First-principles data

Formula	Symmetry	Method	Result
F6KNa2Tl	R3	r2SCAN + spin-orbit coupling	valence-band spin splitting 2 meV; spin-orbit-induced spin splitting in the conduction band 0.00 meV
Ac2CN2Se2	C2/m	r2SCAN + spin-orbit coupling	valence-band spin splitting 0.00 meV; valence-band spin-splitting coefficient α 0.00 eV Å; spin-orbit-induced spin splitting in the conduction band 0.00 meV; k-linear conduction-band spin-splitting coefficient 0.00 eV Å
Br8HgLi3Tl3	R-3m	r2SCAN + spin-orbit coupling	valence-band spin splitting 0.00 meV; valence-band spin-splitting coefficient α 0.00 eV Å; spin-orbit-induced spin splitting in the conduction band 0.00 meV; k-linear conduction-band spin-splitting coefficient 0.00 eV Å
O12PRbS2Sb2	P-1	r2SCAN + spin-orbit coupling	valence-band spin splitting 0.00 meV; valence-band spin-splitting coefficient α 0.00 eV Å; spin-orbit-induced spin splitting in the conduction band 0.00 meV; k-linear conduction-band spin-splitting coefficient 0.00 eV Å
C12H9CoO4	C2/c	r2SCAN + spin-orbit coupling	valence-band spin splitting 0.00 meV; valence-band spin-splitting coefficient α 0.00 eV Å; spin-orbit-induced spin splitting in the conduction band 0.00 meV; k-linear conduction-band spin-splitting coefficient 0.00 eV Å
SnS	P4/m	r2SCAN + spin-orbit coupling	valence-band spin splitting 0.00 meV; valence-band spin-splitting coefficient α 0.00 eV Å; spin-orbit-induced spin splitting in the conduction band 0.00 meV; k-linear conduction-band spin-splitting coefficient 0.00 eV Å
C12H12BrNO5	P21	r2SCAN + spin-orbit coupling	valence-band spin splitting 8 meV; valence-band spin-splitting coefficient α 0.10 eV Å; spin-orbit-induced spin splitting in the conduction band 0.00 meV
Mg6PdO8	Fm-3m	r2SCAN + spin-orbit coupling	valence-band spin splitting 0.00 meV; valence-band spin-splitting coefficient α 0.00 eV Å; spin-orbit-induced spin splitting in the conduction band 0.00 meV; k-linear conduction-band spin-splitting coefficient 0.00 eV Å
niobium oxyphosphate	Pna21	r2SCAN + spin-orbit coupling	valence-band spin splitting 0.00 meV; spin-orbit-induced spin splitting in the conduction band 0.00 meV
BCuSSe	I212121	r2SCAN + spin-orbit coupling	valence-band spin splitting 31 meV; valence-band spin-splitting coefficient α 0.44 eV Å; spin-orbit-induced spin splitting in the conduction band 8 meV
Cs2TlInI4	P2/m	r2SCAN + spin-orbit coupling	valence-band spin splitting 0.00 meV; valence-band spin-splitting coefficient α 0.00 eV Å; spin-orbit-induced spin splitting in the conduction band 0.00 meV; k-linear conduction-band spin-splitting coefficient 0.00 eV Å
InSnTe3	P-31m	r2SCAN + spin-orbit coupling	valence-band spin splitting 0.00 meV; valence-band spin-splitting coefficient α 0.00 eV Å; spin-orbit-induced spin splitting in the conduction band 0.00 meV; k-linear conduction-band spin-splitting coefficient 0.00 eV Å
C6H15NO2	P-1	r2SCAN + spin-orbit coupling	valence-band spin splitting 0.00 meV; valence-band spin-splitting coefficient α 0.00 eV Å; spin-orbit-induced spin splitting in the conduction band 0.00 meV; k-linear conduction-band spin-splitting coefficient 0.00 eV Å
Cd4S6Si	Cc	r2SCAN + spin-orbit coupling	valence-band spin splitting 0.00 meV; spin-orbit-induced spin splitting in the conduction band 0.00 meV
F2H4O	P21/c	r2SCAN + spin-orbit coupling	valence-band spin splitting 0.00 meV; valence-band spin-splitting coefficient α 0.00 eV Å; spin-orbit-induced spin splitting in the conduction band 0.00 meV; k-linear conduction-band spin-splitting coefficient 0.00 eV Å
CsLiSeO3·2H2O	Cm	r2SCAN + spin-orbit coupling	valence-band spin splitting 0.00 meV; spin-orbit-induced spin splitting in the conduction band 1 meV; k-linear conduction-band spin-splitting coefficient 0.09 eV Å
Se4SnSr2	P21/m	r2SCAN + spin-orbit coupling	valence-band spin splitting 0.00 meV; valence-band spin-splitting coefficient α 0.00 eV Å; spin-orbit-induced spin splitting in the conduction band 0.00 meV; k-linear conduction-band spin-splitting coefficient 0.00 eV Å
Ca2MgV2O8·2H2O	P-1	r2SCAN + spin-orbit coupling	valence-band spin splitting 0.00 meV; valence-band spin-splitting coefficient α 0.00 eV Å; spin-orbit-induced spin splitting in the conduction band 0.00 meV; k-linear conduction-band spin-splitting coefficient 0.00 eV Å
C6H3ClF5N	P-1	r2SCAN + spin-orbit coupling	valence-band spin splitting 0.00 meV; valence-band spin-splitting coefficient α 0.00 eV Å; spin-orbit-induced spin splitting in the conduction band 0.00 meV; k-linear conduction-band spin-splitting coefficient 0.00 eV Å
F6HgIP	P1	r2SCAN + spin-orbit coupling	valence-band spin splitting 22 meV; valence-band spin-splitting coefficient α 0.17 eV Å; spin-orbit-induced spin splitting in the conduction band 47 meV; k-linear conduction-band spin-splitting coefficient 0.85 eV Å
strontium dithionate	R3	r2SCAN + spin-orbit coupling	valence-band spin splitting 0.00 meV; spin-orbit-induced spin splitting in the conduction band 0.00 meV
Cs3RbZn2Cl8	P-3m1	r2SCAN + spin-orbit coupling	valence-band spin splitting 0.00 meV; valence-band spin-splitting coefficient α 0.00 eV Å; spin-orbit-induced spin splitting in the conduction band 0.00 meV; k-linear conduction-band spin-splitting coefficient 0.00 eV Å
Prussian blue analogue C6CdN6Pd	-	r2SCAN + spin-orbit coupling	valence-band spin splitting 0.00 meV; valence-band spin-splitting coefficient α 0.00 eV Å; spin-orbit-induced spin splitting in the conduction band 0.00 meV; k-linear conduction-band spin-splitting coefficient 0.00 eV Å
AgO13Sb5	Cmcm	r2SCAN + spin-orbit coupling	valence-band spin splitting 0.00 meV; valence-band spin-splitting coefficient α 0.00 eV Å; spin-orbit-induced spin splitting in the conduction band 0.00 meV; k-linear conduction-band spin-splitting coefficient 0.00 eV Å